{"formula": "Ti2VMoN2(100) surface", "sg": "#44", "case": "8.0 Å film", "xc": "GGA-PBEsol", "surface formation energy [J/m²]": 2.10}
{"formula": "ordered Cd0.2Zn0.8Se", "sg": "#160", "xc": "Stillinger-Weber (force field)", "volume [Å³ per atom]": 23.7}